DFT results

crystal; symmetry; functional; result
Fe2 Zn5; #127; r²SCAN; "Fermi-level DOS projected onto Fe 3d orbitals (per eV per Fe atom) 0.95; Fermi-level DOS projected onto Zn 3d orbitals (per eV per Zn atom) 0.010"
Mg3In2; R-3m; r²SCAN; "Fermi-level DOS projected onto In 5s orbitals (per eV per In atom) 0.10; Fermi-level DOS projected onto In 5p orbitals (per eV per In atom) 0.45"
Al3 Mg1 Y5; #193; r²SCAN; "Fermi-level DOS projected onto Y 4d orbitals (per eV per Y atom) 1.12; Fermi-level DOS projected onto Al 3p orbitals (per eV per Al atom) 0.35"
Al2 Ba3 Si3; #63; r²SCAN; "Fermi-level DOS projected onto Ba 5d orbitals (per eV per Ba atom) 0.21; Fermi-level DOS projected onto Al 3p orbitals (per eV per Al atom) 0.065; Fermi-level DOS projected onto Si 3p orbitals (per eV per Si atom) 0.18"
Ge2 Ir1 La1 Ru1; #119; r²SCAN; "Fermi-level DOS projected onto La 5d orbitals (per eV per La atom) 0.71; Fermi-level DOS projected onto La 4f orbitals (per eV per La atom) 0.084; Fermi-level DOS projected onto Ru 4d orbitals (per eV per Ru atom) 0.53; Fermi-level DOS projected onto Ir 5d orbitals (per eV per Ir atom) 0.30; Fermi-level DOS projected onto Ge 4s orbitals (per eV per Ge atom) 0.029; Fermi-level DOS projected onto Ge 4p orbitals (per eV per Ge atom) 0.21"
Rh1 Ta2 Ti8; #12; r²SCAN; "Fermi-level DOS projected onto Ti 3d orbitals (per eV per Ti atom) 0.98; Fermi-level DOS projected onto Ta 5d orbitals (per eV per Ta atom) 0.66; Fermi-level DOS projected onto Rh 4d orbitals (per eV per Rh atom) 0.17"
La4IrGa3; Pmm2; r²SCAN; "Fermi-level DOS projected onto La 5d orbitals (per eV per La atom) 0.99; Fermi-level DOS projected onto La 4f orbitals (per eV per La atom) 0.11; Fermi-level DOS projected onto Ir 5d orbitals (per eV per Ir atom) 0.48; Fermi-level DOS projected onto Ga 4s orbitals (per eV per Ga atom) 0.023; Fermi-level DOS projected onto Ga 4p orbitals (per eV per Ga atom) 0.65"
B4 Fe1 Hf1; #65; r²SCAN; "Fermi-level DOS projected onto Hf 5d orbitals (per eV per Hf atom) 0.23; Fermi-level DOS projected onto Fe 3d orbitals (per eV per Fe atom) 0.77; Fermi-level DOS projected onto B 2p orbitals (per eV per B atom) 0.074"
Al1 Si1 Zr2; #59; r²SCAN; "Fermi-level DOS projected onto Zr 4d orbitals (per eV per Zr atom) 0.81; Fermi-level DOS projected onto Al 3p orbitals (per eV per Al atom) 0.11; Fermi-level DOS projected onto Si 3p orbitals (per eV per Si atom) 0.058"
Be1 F12 Rb2 Zn3; #166; r²SCAN; "Fermi-level DOS projected onto Zn 3d orbitals (per eV per Zn atom) 0.44; Fermi-level DOS projected onto F 2p orbitals (per eV per F atom) 0.28"
Ca1 Ga6 La5; #65; r²SCAN; "Fermi-level DOS projected onto Ca 3d orbitals (per eV per Ca atom) 0.28; Fermi-level DOS projected onto La 5d orbitals (per eV per La atom) 0.65; Fermi-level DOS projected onto La 4f orbitals (per eV per La atom) 0.086; Fermi-level DOS projected onto Ga 4s orbitals (per eV per Ga atom) 0.030; Fermi-level DOS projected onto Ga 4p orbitals (per eV per Ga atom) 0.34"
ordered Ba2.5Ca0.5Mg2; #123; r²SCAN; "Fermi-level DOS projected onto Ba 5d orbitals (per eV per Ba atom) 1.07; Fermi-level DOS projected onto Ca 3d orbitals (per eV per Ca atom) 0.56"
Cu1 Fe2 Se4; #227; r²SCAN; "Fermi-level DOS projected onto Cu 3d orbitals (per eV per Cu atom) 0.26; Fermi-level DOS projected onto Fe 3d orbitals (per eV per Fe atom) 1.17; Fermi-level DOS projected onto Se 4p orbitals (per eV per Se atom) 0.50"
Au1 Cu1 Pd2; #123; r²SCAN; "Fermi-level DOS projected onto Pd 4d orbitals (per eV per Pd atom) 0.69; Fermi-level DOS projected onto Cu 3d orbitals (per eV per Cu atom) 0.18; Fermi-level DOS projected onto Au 5d orbitals (per eV per Au atom) 0.24"
Cu6 Sr1 Zn6; #71; r²SCAN; "Fermi-level DOS projected onto Sr 4d orbitals (per eV per Sr atom) 0.80; Fermi-level DOS projected onto Cu 3d orbitals (per eV per Cu atom) 0.083; Fermi-level DOS projected onto Zn 3d orbitals (per eV per Zn atom) 0.006"
Ir1 N1 Ti3; #74; r²SCAN; "Fermi-level DOS projected onto Ti 3d orbitals (per eV per Ti atom) 0.45; Fermi-level DOS projected onto Ir 5d orbitals (per eV per Ir atom) 0.16; Fermi-level DOS projected onto N 2p orbitals (per eV per N atom) 0.029"
Ga1 Ir5 V4; #123; r²SCAN; "Fermi-level DOS projected onto V 3d orbitals (per eV per V atom) 0.98; Fermi-level DOS projected onto Ir 5d orbitals (per eV per Ir atom) 0.32; Fermi-level DOS projected onto Ga 4s orbitals (per eV per Ga atom) 0.020; Fermi-level DOS projected onto Ga 4p orbitals (per eV per Ga atom) 0.082"
Ru2FeSi; Fm-3m; r²SCAN; "Fermi-level DOS projected onto Ru 4d orbitals (per eV per Ru atom) 0.80; Fermi-level DOS projected onto Fe 3d orbitals (per eV per Fe atom) 0.29; Fermi-level DOS projected onto Si 3p orbitals (per eV per Si atom) 0.062"
Ge1 Sr1 Zn1; #194; r²SCAN; "Fermi-level DOS projected onto Sr 4d orbitals (per eV per Sr atom) 0.32; Fermi-level DOS projected onto Zn 3d orbitals (per eV per Zn atom) 0.007; Fermi-level DOS projected onto Ge 4s orbitals (per eV per Ge atom) 0.006; Fermi-level DOS projected onto Ge 4p orbitals (per eV per Ge atom) 0.19"
Al3 Ir2 La2; #12; r²SCAN; "Fermi-level DOS projected onto La 5d orbitals (per eV per La atom) 0.64; Fermi-level DOS projected onto La 4f orbitals (per eV per La atom) 0.079; Fermi-level DOS projected onto Ir 5d orbitals (per eV per Ir atom) 0.30; Fermi-level DOS projected onto Al 3p orbitals (per eV per Al atom) 0.33"
Rh6 Sc1 Si4; #187; r²SCAN; "Fermi-level DOS projected onto Sc 3d orbitals (per eV per Sc atom) 0.44; Fermi-level DOS projected onto Rh 4d orbitals (per eV per Rh atom) 0.37; Fermi-level DOS projected onto Si 3p orbitals (per eV per Si atom) 0.14"
Al2 Au2 Y1 Zn1; #164; r²SCAN; "Fermi-level DOS projected onto Y 4d orbitals (per eV per Y atom) 1.01; Fermi-level DOS projected onto Au 5d orbitals (per eV per Au atom) 0.10; Fermi-level DOS projected onto Zn 3d orbitals (per eV per Zn atom) 0.012; Fermi-level DOS projected onto Al 3p orbitals (per eV per Al atom) 0.44"
In1 Pd2 Sr2; #71; r²SCAN; "Fermi-level DOS projected onto Sr 4d orbitals (per eV per Sr atom) 0.35; Fermi-level DOS projected onto Pd 4d orbitals (per eV per Pd atom) 0.20; Fermi-level DOS projected onto In 5s orbitals (per eV per In atom) 0.037; Fermi-level DOS projected onto In 5p orbitals (per eV per In atom) 0.84"
Pa1 S7 Sn4; #8; r2SCAN+rVV10; "Fermi-level DOS projected onto Pa 6d orbitals (per eV per Pa atom) 0.18; Fermi-level DOS projected onto Pa 5f orbitals (per eV per Pa atom) 0.61; Fermi-level DOS projected onto Sn 5s orbitals (per eV per Sn atom) 0.33; Fermi-level DOS projected onto Sn 5p orbitals (per eV per Sn atom) 0.12; Fermi-level DOS projected onto S 3p orbitals (per eV per S atom) 0.28"